Computed values

We ran SevenNet-0 (machine-learned potential) on Ti2InTlO7 (C2) and found that its GH is 30.94 GPa, its Young's modulus E in the Hill approximation is 84.73 GPa, its max. Γ phonon freq. (computed cell) is 787.8 cm^-1, its enthalpy of mixing ΔH_mix from the C2/m end members In2Ti2O7 and Tl2Ti2O7 is 0.314 meV/atom, its Poisson's ratio (Hill) is 0.369 and its longitudinal sound speed in the polycrystalline material is 5.229 km/s.

When Zr2NiP (Amm2) is calculated with PET-OMat-S (machine-learned potential), the GH is 74.53 GPa, the Young's modulus E in the Hill approximation is 191.8 GPa, the Poisson's ratio (Hill) is 0.287, the longitudinal sound speed in the polycrystalline material is 6.073 km/s, the speed of sound (shear waves, polycrystal) is 3.321 km/s and the elastic-constant Debye temperature TD is 431.2 K.

We ran PET-OMat-S (machine-learned potential) on Ti2NbIn (Fm-3m) and found that its GH is 35.04 GPa, its Young's modulus E in the Hill approximation is 95.88 GPa, its stiffness matrix element C11 is 152.9 GPa, its stiffness matrix element C12 is 105.1 GPa, its stiffness matrix element C44 is 45.33 GPa and its Poisson's ratio (Hill) is 0.368.

When InAgPdNi (Pmmm) is calculated with MACE-MPA-0 (machine-learned potential), the GH is 42.45 GPa, the Young's modulus E in the Hill approximation is 113.3 GPa, the Poisson's ratio (Hill) is 0.335, the longitudinal sound speed in the polycrystalline material is 4.127 km/s, the speed of sound (shear waves, polycrystal) is 2.057 km/s and the elastic-constant Debye temperature TD is 272.4 K.